cleavage of hydrogen from surface-bound SiH2I, with SiHI and H both staying adsorbed, on C54-TiSi2(111) terminated by silicon by rev-vdW-DF2 (remark: this method missed its lab check) => activation barrier relative to the adsorbed reactant 0.31 eV
Ti(NH)F* → Ti(NH)* + F* on N/Ti-terminated TiN(100) by RPBE//rev-vdW-DF2 => activation barrier relative to the adsorbed reactant 2.05 eV
CH3CH2OH(ads) → CH2CH2OH(ads) + H(ads) on the Mo(110) surface by r2SCAN+rVV10//rev-vdW-DF2 (remark: the same calculation in rev-vdW-DF2 missed its lab check) => activation barrier relative to the adsorbed reactant 0.64 eV, transition-state energy relative to the gas-phase reactant -0.44 eV
the reaction C2H2* → 2 CH* on Rh(111) by RPBE//rev-vdW-DF2 => activation barrier relative to the adsorbed reactant 0.72 eV, transition-state energy relative to the gas-phase reactant -1.37 eV
CH2CHC(ads) → CHCHC(ads) + H(ads) on the Ru(10-15) surface by r2SCAN+rVV10//rev-vdW-DF2 (remark: the same calculation in rev-vdW-DF2 missed its lab check) => activation barrier relative to the adsorbed reactant 0.35 eV
the reaction SiClCH3* → CH3* + SiCl* on Si-terminated hexagonal MoSi2(10-11) by r2SCAN+rVV10//rev-vdW-DF2 (remark: the same calculation in rev-vdW-DF2 missed its lab check) => activation barrier relative to the adsorbed reactant 1.16 eV
CH2CCHCCH2* → CH2CCHCCH* + H* on Ni/Si-terminated NiSi(111) by optB88-vdW//rev-vdW-DF2 (remark: the same calculation in rev-vdW-DF2 missed its lab check; the surface itself rearranges) => activation barrier relative to the adsorbed reactant 1.28 eV
CH3C(O)CHCCH2* → CH3C(O)CHCCH* + H* on Al/Ir-terminated IrAl(110) by rev-vdW-DF2 (remark: this method missed its lab check) => activation barrier relative to the adsorbed reactant 0.52 eV, transition-state energy relative to the gas-phase reactant -2.24 eV
the reaction IrF* → Ir* + F* on Ir(111) precovered with 7.8 O per nm², 1.03 nm² cell by RPBE//rev-vdW-DF2 (remark: the barrier may be too high, as the path starts above the reactants' lowest state) => activation barrier relative to the adsorbed reactant 1.10 eV, Ea,rev (from separately adsorbed products) 0.94 eV, ΔΔE_TS (covered − clean, each vs. gas phase) 0.58 eV
decomposition RhI* ⟶ Rh* + I* over Al/Rh-terminated RhAl(110) by optB88-vdW//rev-vdW-DF2 (remark: the same calculation in rev-vdW-DF2 missed its lab check) => activation barrier relative to the adsorbed reactant 0.33 eV
reaction Ni(CH2CHCH2)* → Ni* + CH2CHCH2* on Ni-terminated δ-Ni2Si(100) (axes b < a < c) by r2SCAN+rVV10//rev-vdW-DF2 (remark: the same calculation in rev-vdW-DF2 missed its lab check; the saddle has no imaginary mode on a rigid slab) => activation barrier relative to the adsorbed reactant 0.40 eV
CCCHCH(O)O* dissociation into CHCC* and HCOO* on W(110) by r2SCAN+rVV10//rev-vdW-DF2 (remark: the same calculation in rev-vdW-DF2 missed its lab check) => activation barrier relative to the adsorbed reactant 1.44 eV
Mo(NH)Br* decomposition to MoNBr* + H* over Mo/N-terminated β-Mo2N(001) by rev-vdW-DF2 (remark: this method missed its lab check) => activation barrier relative to the adsorbed reactant 1.04 eV
cyclo[CCCH2CCHCHCHCH]* → CH2CCHCHCHCHCC* on Si-terminated PtSi(011) (b < a < c) by rev-vdW-DF2 (remark: this method missed its lab check) => activation barrier relative to the adsorbed reactant 0.55 eV
reaction Zn(iPr-amd)* → Zn* + iPr-amd* on Cu(111), iPr-amd: N,N'-diisopropylacetamidinate by rev-vdW-DF2 (remark: this method missed its lab check; the saddle has no imaginary mode on a rigid slab) => activation barrier relative to the adsorbed reactant 0.49 eV
elementary step CH2CH* + * → C2H2* + H* on NbSi2(10-12) with Si termination by optB88-vdW//rev-vdW-DF2 (remark: the same calculation in rev-vdW-DF2 missed its lab check; the barrier may be far too high, as the path may not begin at the reactant's lowest pose) => activation barrier relative to the adsorbed reactant 0.66 eV
CH3NHCCH2(ads) → CH2CNHCH2(ads) + H(ads) on the Ni(111) surface by RPBE//rev-vdW-DF2 => activation barrier relative to the adsorbed reactant 1.05 eV
the reaction Al(N(CH3)2)3I* → Al(N(CH3)2)2I* + N(CH3)2* on Al-terminated θ-CuAl2(001) by rev-vdW-DF2 (remark: this method missed its lab check; DFT didn't follow the whole path) => activation barrier relative to the adsorbed reactant 0.65 eV
the reaction chain-C6* → CCCC* + C2* on Si-terminated TaSi2(10-12), chain-C6: a chain of bare carbon atoms by rev-vdW-DF2 (remark: this method missed its lab check) => activation barrier relative to the adsorbed reactant 1.35 eV
SiCl3N(CH3)2* → N(CH3)2* + SiCl3* step on Si-terminated RhSi(011), MnP prototype, with b < a < c by r2SCAN+rVV10//rev-vdW-DF2 (remark: the same calculation in rev-vdW-DF2 missed its lab check; further bonds break past the saddle) => activation barrier relative to the adsorbed reactant 0.52 eV, transition-state energy relative to the gas-phase reactant -0.67 eV